## Sn5CdTe3Se3 (space group #1)
r²SCAN results
remark: doubtful
electron effective mass: 0.25 m0

## BaAlInPo4 (space group I222)
LDA results
remark: doubtful: the gap is so narrow that the bands may be inverted
electron effective mass: 0.18 m0

## In2AlGaS3Se, sheet
LDA results
electron effective mass: 0.23 m0

## CuAl2PSe2 (space group F222)
rSCAN results
remark: doubtful: the result may have an error that comes from the set-up or the analysis
electron effective mass: 0.39 m0

## Ca2PbI6 (space group #162), 2D slab, 1 layer
r2SCAN+D3(BJ) results
electron effective mass: 0.79 m0

## InAlGa2P3As (space group Pm)
MS2 results
electron effective mass: 0.12 m0

## RbSnCl3 (space group Amm2)
rev-vdW-DF2 results
electron effective mass: 0.40 m0

## CdSn5TeS5 (space group Cm)
GGA-PBEsol results
remark: doubtful: the gap is so narrow that the bands may be inverted
electron effective mass: 0.20 m0

## Pb2SrCaTe4 (space group P2/m)
r²SCAN results
electron effective mass: 0.23 m0

## LiCu2AgCl4 (space group #82)
r²SCAN results
electron effective mass: 0.36 m0

## K2CaSn2S4 (space group #12)
r2SCAN+rVV10 results
electron effective mass: 0.44 m0

## InGa4NAs4 (space group #8)
HISS+SOC results
electron effective mass: 0.07 m0

## Ra2CaSeO6 (space group #225)
MS0 results
electron effective mass: 0.46 m0

## InGa3Al2N6 (space group #157)
GGA-PBEsol results
electron effective mass: 0.20 m0

## Hf2MoWO10 (space group #6)
GGA-PBEsol results
electron effective mass: 0.91 m0

## TiAuAl (space group #216)
WC results
electron effective mass: 0.59 m0

## PdSe6I2 (space group #2)
EV93 results
remark: doubtful
electron effective mass: 0.78 m0

## ordered Hf0.75Ti0.25Se2 (space group #1)
GGA-PBEsol results
remark: doubtful: the gap is so narrow that the bands may be inverted
electron effective mass: 0.88 m0

## Cu2Ga4P2Se3S (space group #5)
r²SCAN results
electron effective mass: 0.12 m0

## K4NiPdTe4 (space group C2/m)
HSE12 results
electron effective mass: 0.36 m0

## Sc5CuSe2S6 (space group R3m)
r²SCAN results
remark: doubtful: the result may have an error that comes from the set-up or the analysis
electron effective mass: 0.63 m0

## Cu4Cd2HfSnS8 (space group Amm2)
GGA-PBEsol results
remark: doubtful: it relaxed to a cell whose proportions differ from the given one's by over 8%
electron effective mass: 0.13 m0

## Nb3TeCl7 (space group P-3m1), sheet, 2 layers
LDA results
remark: doubtful: the result may have an error that comes from the set-up or the analysis
electron effective mass: 1.95 m0

## CdHg2Zn2Se5 (space group R3m)
r2SCAN+rVV10 results
remark: doubtful: the gap is so narrow that the bands may be inverted
electron effective mass: 0.04 m0

## SnSSe (space group #15), 2D slab, 2 layers
mBEEF results
remark: doubtful
electron effective mass: 0.38 m0

## Ba2Sr2Bi2S (space group I4/mmm)
HSE results
electron effective mass: 0.25 m0

## Fr5AuBr4 (space group #139)
r²SCAN results
electron effective mass: 0.45 m0

## ordered Rb0.8K0.2F (space group #87)
rev-vdW-DF2 results
electron effective mass: 0.47 m0

## ScGaAl8N10 (space group C2/m)
HSE results
remark: doubtful
electron effective mass: 0.63 m0

## Cs2BrClF12 (space group #148)
HSE results
remark: doubtful
electron effective mass: 5.74 m0

## CaBiSbO4 (space group #8)
GGA-PBEsol results
electron effective mass: 0.59 m0

## CdHfTiO5 (space group #36)
r²SCAN results
remark: doubtful
electron effective mass: 3.96 m0